Calculated properties

- V$_{6}$PdSi (space group #200): r2SCAN meta-GGA interband ε2 (0.5 eV) 82, interband ε2 (0.75 eV) 65, interband ε2 (1 eV) 62, interband ε2 (1.25 eV) 66, interband ε2 (1.5 eV) 54, interband ε2 (2 eV) 31
- Ba$_{2}$Au$_{3}$Si (space group #25): r2SCAN meta-GGA calculated band gap 0.0 eV
- Zr$_{4}$InN (space group #10): r2SCAN meta-GGA field gradient Vzz (In) -9.57 ×10²¹ V/m², field gradient's asymmetry (In) 0.82, quadrupole coupling size (In) 179 MHz, highest NQR line (In) 28.1 MHz, field gradient Vzz (N) -1.77 ×10²¹ V/m², field gradient's asymmetry (N) 0.22
- ScTaRh$_{2}$Bi$_{2}$ (space group #31): r2SCAN meta-GGA volume 21 Å³ per atom